Computed values

[PBE0-D3(BJ) on r2SCAN+rVV10 geometries] vitreous Y2O3, reaction Y-O + HBr → Y-Br + H-O of one molecule with one Y-O bond, average of 3 typical bonds (remark: the same calculation in r2SCAN+rVV10 missed its lab check on reaction energies; a learned potential made the glass; the search is unsure in glasses with a metal; at some sites the attacked bond doesn't fully break): reaction energy (from the free gas and the empty glass, negative if favourable) = -0.67 eV
[DFT-r2SCAN] O vacancy with added 2 H near the interface of Hf0.5Zr0.5O2/SiO2 on Si(001), 0.1 Å into the amorphous SiO2 from interface 2, the first interface of SiO2 with Hf0.5Zr0.5O2 (remark: one site in one model; the same calculation in HSE06 missed its lab check): transition level above valence band of Si (+2/0) = 0.03 eV
[RPBE//rev-vdW-DF2] CCHCHCC* on Si/Ti-terminated Ti5Si3(0001) (remark: the same calculation in rev-vdW-DF2 missed its lab check): formation energy (against CH4(g) and H2(g)) = 6.99 eV
[PBEsol on HSE06 geometries] MgO (space group Fm-3m, cubic), substitutional lithium on the magnesium site, charge 0, spin 1/2, about C4v symmetry, nucleus: Mg with 6 O at 2.01 to 2.21 Å, 2.21 Å from the atom with the most spin (remark: HSE06, which gave the structure, may spread the hole too far): quadrupole coupling eQVzz/h of ²⁵Mg = 1.71 MHz, net spin on the atom (in its Voronoi cell) = 0.003 electrons